Simulation summary

With r²SCAN, we obtain for Na2BaCeF8 (I-4m2) a spacing of the two lowest CBs of 0.00 eV, a valence-band hole effective mass of 5.9 m_e, a density of states effective mass of holes of 8.4 m_e, an effective density of states in the valence band at 300 K of 6.1e+20 cm^-3 and an energy separation ΔE to the next valence band of 0.02 eV.

With r²SCAN, we obtain for half-Heusler MnCoSb (F-43m) a L* of 75, an a* coordinate in CIELAB color space of -4, a b* value of 2 and a chroma in the CIE L*a*b* colour space of 5.